Simulation summary

a Si dangling bond (backed by two O and one Si) near the interface of SiO2 on Si(001) (model 2), 0.9 Å into the amorphous SiO2 from interface 1, total charge 0, reaction: Si-H + HF → Si-F + H2 by r2SCAN+rVV10 (remark: one path at one site in one model; the reactants have a lower arrangement; not checked against measurements) -> forward barrier 1.12 eV, reaction energy (final less initial state) -1.46 eV
a regular O atom near the interface of amorphous SiO2 on amorphous InGaZnO4 (model 2), 2.3 Å into the amorphous InGaZnO4 from interface 1, total charge +1, reaction: O-H → H on another O, sought towards the channel's middle by r2SCAN (remark: one path at one site in one model; not checked against measurements) -> forward barrier 1.34 eV, reverse barrier 0.62 eV, reaction energy (final less initial state) 0.72 eV
a Ga dangling bond (backed by three N) near the interface of SiO2 on GaN(1-100), 0.7 Å into the GaN from interface 1, total charge 0, reaction: Ga• + H2 → Ga-H + H by HISS (remark: one path at one site in one model; a doubtful saddle; no saddle lies above both ends; not checked against measurements) -> forward barrier 0.93 eV
an N vacancy near the interface of Si3N4 on the polar faces of GaN, 1.4 Å into the GaN from interface 1, the Ga face, (0001), of GaN against Si3N4, total charge +1, reaction: the N vacancy + H2 → 2 H on its cations by HSE06 (remark: one path at one site in one model; the start is hardly a minimum; not checked against measurements) -> forward barrier 0.03 eV, reaction energy (final less initial state) -1.93 eV
V_O near the a-HfO<sub>2</sub>/a-SiO<sub>2</sub> interface, 0.8 Å into the amorphous SiO2 from interface 1, total charge +2, reaction: H in the O vacancy + H on a nearby anion → the vacancy + H2 by HSE06 (remark: one path at one site in one model; an end point may not be fully relaxed; may include a change elsewhere in the stack; more than one step, with one saddle converged; the path dips below its start; the reactants have a lower arrangement; not checked against measurements) -> forward barrier 0.36 eV
N(Si)2 dangling-bond defect near the Si(001)/Si<sub>3</sub>N<sub>4</sub> interface, 1.6 Å into the amorphous Si3N4 from interface 1, total charge 0, reaction: N• + H2 → N-H + H by r2SCAN (remark: one path at one site in one model; the bonds that change differ from those named; not checked against measurements) -> forward barrier 1.27 eV, reverse barrier 0.79 eV, reaction energy (final less initial state) 0.47 eV
dangling bond on an N atom bonded to two Si and one Al, near Si<sub>3</sub>N<sub>4</sub>/polar-Al<sub>0.25</sub>Ga<sub>0.75</sub>N interfaces, 1.2 Å into the amorphous Si3N4 from interface 1, the metal face, (0001), of Al0.25Ga0.75N against Si3N4, total charge 0, reaction: N• + H2 → N-H + H by r2SCAN (remark: one path at one site in one model; the released atom ends up bonded, not free; an end point may not be fully relaxed; the start is hardly a minimum; not checked against measurements) -> forward barrier 0.01 eV, reaction energy (final less initial state) -0.57 eV
a C dangling bond (backed by three Si) near the interface of SiO2 on the polar faces of 4H-SiC (model 2), 0.8 Å into the 4H-SiC from interface 2, the C face, (000-1), of 4H-SiC against SiO2, total charge 0, reaction: C• + H2 → C-H + H by RPBE (remark: one path at one site in one model; the same calculation in HSE06 missed its lab check) -> forward barrier 0.45 eV, reverse barrier 0.28 eV, reaction energy (final less initial state) 0.17 eV
Si dangling bond bonded to two Si atoms and one Ge atom near the interface of a HfO<sub>2</sub>/SiO<sub>2</sub> gate stack on strained Si<sub>0.75</sub>Ge<sub>0.25</sub>(001), Si<sub>0.75</sub>Ge<sub>0.25</sub> at the in-plane lattice constant of Si, 0.4 Å into the Si0.75Ge0.25 from interface 1, the upper (001) face of Si0.75Ge0.25 against SiO2, total charge 0, reaction: Si-H → bare Si + H on a nearby anion by r2SCAN (remark: one path at one site in one model; the same calculation in HSE06 missed its lab check) -> forward barrier 2.60 eV, reverse barrier 0.36 eV, reaction energy (final less initial state) 2.24 eV
oxygen atom at a regular site near the amorphous HfO<sub>2</sub>/amorphous In<sub>3</sub>GaZn<sub>2</sub>O<sub>8</sub> interface, 2.1 Å into the amorphous HfO2 from interface 2, total charge +1, reaction: O-H → H on another O, sought towards the channel's middle by HSE06 (remark: one path at one site in one model; the start is hardly a minimum; not checked against measurements) -> forward barrier 0.02 eV, reaction energy (final less initial state) -0.47 eV
As dangling bond backed by one As atom, one Ga atom and one In atom near the Al<sub>2</sub>O<sub>3</sub> interface with the As-terminated (001) face of In<sub>0.5</sub>Ga<sub>0.5</sub>As, 1.3 Å into the In0.5Ga0.5As from interface 1, the upper As-terminated (001) face of In0.5Ga0.5As against Al2O3, total charge 0, reaction: As-H + HF → As-F + H2 by RPBE (remark: one path at one site in one model; an end point may not be fully relaxed; more than one step, with one saddle converged; the path dips below its start; not checked against measurements) -> forward barrier 1.13 eV
vacant oxygen site near the boundary between amorphous Al<sub>2</sub>O<sub>3</sub> and the (-201) face of β-phase Ga<sub>2</sub>O<sub>3</sub>, 1.1 Å into the amorphous Al2O3 from interface 1, total charge 0, reaction: the O vacancy + H2 → 2 H on its cations by r2SCAN+rVV10 (remark: one path at one site in one model; not checked against measurements) -> forward barrier 0.39 eV, reverse barrier 2.59 eV, reaction energy (final less initial state) -2.20 eV
SiO<sub>2</sub>/Si<sub>0.75</sub>Ge<sub>0.25</sub>(001) strained to Si, Si dangling bond (backed by two Si and one Ge, a model of the Pb1 centre) near the interface, 1.0 Å into the Si0.75Ge0.25 from interface 1, total charge 0, reaction: Si• + HF → Si-F + H by r2SCAN (remark: one path at one site in one model; a route with other bond changes is lower; an end point may not be fully relaxed; more than one step, with one saddle converged; the path dips below its start; not checked against measurements) -> forward barrier 1.78 eV
an O vacancy near the interface of HfO2 on Si(001), 0.3 Å into the amorphous HfO2 from interface 1, the upper (001) face of Si against HfO2, total charge +1, reaction: H in the O vacancy → the vacancy + H on a nearby anion by HSE06 (remark: one path at one site in one model; not checked against measurements) -> forward barrier 2.06 eV, reverse barrier 2.20 eV, reaction energy (final less initial state) -0.14 eV
V_O near the a-La<sub>2</sub>O<sub>3</sub>/a-SiO<sub>2</sub> interface, 0.5 Å into the amorphous La2O3 from interface 1, total charge +2, reaction: H in the O vacancy + H on a nearby anion → the vacancy + H2 by HISS (remark: one path at one site in one model; more than one step, with one saddle converged; not checked against measurements) -> forward barrier 3.81 eV
regular Zn-O bond near the a-HfO<sub>2</sub>/a-InGaZn<sub>4</sub>O<sub>7</sub> interface, 1.9 Å into the amorphous InGaZn4O7 from interface 2, total charge 0, reaction: among the atoms of Zn-O + HF, a step that breaks Zn-O, Zn-F, O-Hf, Hf-O and O-H and forms Zn-F, O-Hf, O-H and Hf-O by r2SCAN+rVV10 (remark: one path at one site in one model; a more direct path may be much lower; may include a change elsewhere in the stack; an end point may not be fully relaxed; not checked against measurements) -> forward barrier 1.23 eV, reverse barrier 0.83 eV
a regular Al-O bond near the interface of amorphous Al2O3 on amorphous In3GaZn2O8, 2.8 Å into the amorphous Al2O3 from interface 2, total charge 0, reaction: Al-O + H2O → Al-OH + H-O by RPBE (remark: one path at one site in one model; the bonds that change differ from those named; may include a change elsewhere in the stack; not checked against measurements) -> forward barrier 0.67 eV, reverse barrier 0.18 eV, reaction energy (final less initial state) 0.49 eV
near-interface N vacancy in Al<sub>2</sub>O<sub>3</sub>/Al<sub>0.25</sub>Ga<sub>0.75</sub>N(0001), 4.0 Å into the Al0.25Ga0.75N from interface 1, the Ga face, (0001), of Al0.25Ga0.75N against Al2O3, total charge +2, reaction: H in the N vacancy → the vacancy + H on a nearby anion by HSE06 (remark: one path at one site in one model; not checked against measurements) -> forward barrier 2.32 eV
a Ge dangling bond (backed by two Ge and one Si) near the interface of SiO2 on relaxed Si0.25Ge0.75(001), 0.5 Å into the Si0.25Ge0.75 from interface 2, total charge 0, reaction: Ge• + H2O → Ge-OH + H by r2SCAN+rVV10 (remark: one path at one site in one model; the released atom ends up bonded, not free; not checked against measurements) -> forward barrier 1.40 eV, reverse barrier 0.83 eV, reaction energy (final less initial state) 0.58 eV
near-interface Ge dangling bond backed by three O, GeO<sub>2</sub> on Ge(111), 5.9 Å into the amorphous GeO2 from interface 2, total charge 0, reaction: Ge• + H2 → Ge-H + H by r2SCAN (remark: one path at one site in one model; not checked against measurements) -> forward barrier 1.07 eV, reverse barrier 0.06 eV, reaction energy (final less initial state) 1.00 eV
O vacancy close to the Si(001)/Si<sub>4</sub>O<sub>5</sub>N<sub>2</sub> interface, 0.8 Å into the amorphous Si4O5N2 from interface 1, total charge +1, reaction: among the atoms of Si-H-Si, a step that breaks Si-H and forms N-H by HISS (remark: one path at one site in one model; a more direct path may be much lower; not checked against measurements) -> forward barrier 3.45 eV, reverse barrier 1.88 eV
V_O near the a-Al<sub>2</sub>O<sub>3</sub>/a-InGaZn<sub>4</sub>O<sub>7</sub> interface, 0.1 Å into the amorphous Al2O3 from interface 1, total charge +1, reaction: H in the O vacancy → the vacancy + H on a nearby anion by r2SCAN (remark: one path at one site in one model; not checked against measurements) -> forward barrier 1.47 eV, reverse barrier 0.94 eV, reaction energy (final less initial state) 0.53 eV
Si dangling bond back-bonded to three Si atoms near the interface of a Si(001)/SiO<sub>2</sub>/HfO<sub>2</sub> stack, 0.6 Å into the Si from interface 4, the lower (001) face of Si against SiO2, total charge 0, reaction: Si• + H2O → Si-OH + H by r2SCAN (remark: one path at one site in one model; the released atom ends up bonded, not free; not checked against measurements) -> forward barrier 1.13 eV, reverse barrier 0.88 eV, reaction energy (final less initial state) 0.25 eV
SiO<sub>2</sub>/Si<sub>0.5</sub>Ge<sub>0.5</sub>(001) strained to Si, Si dangling bond (backed by two Si and one Ge, a model of the Pb1 centre) near the interface, 1.0 Å into the Si0.5Ge0.5 from interface 1, total charge +1, reaction: Si-H + H in a bond of the channel → bare Si + H2 by HSE06 (remark: one path at one site in one model; the reactants have a lower arrangement; this method missed its lab check) -> forward barrier 0.67 eV, reaction energy (final less initial state) -0.03 eV